transition-state theory on PBEsol with r2SCAN+rVV10's prefactor run on one adsorbed Ag atom on an W(100) substrate (remark: the same calculation in r2SCAN+rVV10 missed its lab check on barriers) finished: single-path hopping rate in the second most favorable direction at 25 °C = 3100 s⁻¹, single-path hopping rate in the second most favorable direction at 100 °C = 170000 s⁻¹, single-path hopping rate in the second most favorable direction at 250 °C = 1.7e+07 s⁻¹, single-path hopping rate in the second most favorable direction at 400 °C = 2.2e+08 s⁻¹
transition-state theory on RPBE with r2SCAN+rVV10's prefactor run on one P adatom on a bare (010)-oriented NiSi surface (Pnma cell with its shortest axis along b) (remark: the same calculation in r2SCAN+rVV10 missed its lab check on barriers; probably depends on the cell's size; the thin slab distorts; the surface is metastable, as it has a lower form) finished: single-path hopping rate in the second most favorable direction at 25 °C = 7.1e-06 s⁻¹, single-path hopping rate in the second most favorable direction at 100 °C = 0.030 s⁻¹, single-path hopping rate in the second most favorable direction at 250 °C = 400 s⁻¹, single-path hopping rate in the second most favorable direction at 400 °C = 79000 s⁻¹
transition-state theory on HSE06//r2SCAN+rVV10 with r2SCAN+rVV10's prefactor run on O single adatom on wurtzite-structure ZnO (101̄0), no adsorbates (remark: the same calculation in r2SCAN+rVV10 missed its lab check on barriers; assumes that the spin changes freely along the path) finished: single-path hopping rate in the second most favorable direction at 25 °C = 1.4e-05 s⁻¹, single-path hopping rate in the second most favorable direction at 100 °C = 0.072 s⁻¹, single-path hopping rate in the second most favorable direction at 250 °C = 1300 s⁻¹, single-path hopping rate in the second most favorable direction at 400 °C = 290000 s⁻¹
transition-state theory on r2SCAN+rVV10 run on single Mg adatom on Si(100)-(2×1), with one OH and one H on each dimer, and every OH on the same side of the row (remark: this method missed its lab check on barriers; the adatom is only metastable, as it can react with the surface; the search for paths was incomplete; may depend on the cell and k-mesh; the prefactor is assumed, and may be tenfold off) finished: single-path hopping rate in the second most favorable direction at 25 °C = 0.55 s⁻¹, single-path hopping rate in the second most favorable direction at 100 °C = 290 s⁻¹, single-path hopping rate in the second most favorable direction at 250 °C = 400000 s⁻¹, single-path hopping rate in the second most favorable direction at 400 °C = 2.3e+07 s⁻¹
transition-state theory on rev-vdW-DF2 with r2SCAN+rVV10's prefactor run on single Na atom adsorbed on the bare (1̄11) surface of monoclinic ZrO₂ (remark: the same calculation in r2SCAN+rVV10 missed its lab check on barriers) finished: single-path hopping rate in the second most favorable direction at 25 °C = 93000 s⁻¹, single-path hopping rate in the second most favorable direction at 100 °C = 4.3e+06 s⁻¹, single-path hopping rate in the second most favorable direction at 250 °C = 3.4e+08 s⁻¹, single-path hopping rate in the second most favorable direction at 400 °C = 3.8e+09 s⁻¹
transition-state theory on rev-vdW-DF2 with r2SCAN+rVV10's prefactor run on Cl adatom on bare InAs(110) (remark: the same calculation in r2SCAN+rVV10 missed its lab check on barriers) finished: single-path hopping rate in the second most favorable direction at 25 °C = 0.00060 s⁻¹, single-path hopping rate in the second most favorable direction at 100 °C = 0.88 s⁻¹, single-path hopping rate in the second most favorable direction at 250 °C = 3600 s⁻¹, single-path hopping rate in the second most favorable direction at 400 °C = 360000 s⁻¹
transition-state theory on RPBE with r2SCAN+rVV10's prefactor run on one adsorbed Si atom on an Al(110) substrate (remark: the same calculation in r2SCAN+rVV10 missed its lab check on barriers) finished: single-path hopping rate in the second most favorable direction at 25 °C = 0.066 s⁻¹, single-path hopping rate in the second most favorable direction at 100 °C = 37 s⁻¹, single-path hopping rate in the second most favorable direction at 250 °C = 51000 s⁻¹, single-path hopping rate in the second most favorable direction at 400 °C = 2.8e+06 s⁻¹